Calculations on Pb2FeMoO6 [Fm-3m] with r2SCAN+rVV10 yield a magnetization M of 0.4 μB per atom.
Calculations on orthorhombic Pt3 Si1 Y2 [Pmmn] with r2SCAN yield a crystal density of 11.06 g cm⁻³, a decomposition energy (negative if stable) of 57 meV per atom, a cohesive energy Ec of 6.24 eV per atom and a DOS(EF) of 0.61 per eV per atom.
With G0W0@r2SCAN, we obtain for trigonal Ca3 Ge1 I5 In1 [P3m1] (start: r²SCAN) a min. Eg^dir (G0W0, r2SCAN start) of 1.56 eV and a difference between the direct and fundamental band gaps (G0W0 from r2SCAN) of 0.14 eV.
Calculations on K6Hg5O8 [C2/m] with r2SCAN yield a crystal density of 5.58 g cm⁻³, a decomposition energy (negative if stable) of 28 meV per atom and a cohesive energy Ec of 2.59 eV per atom.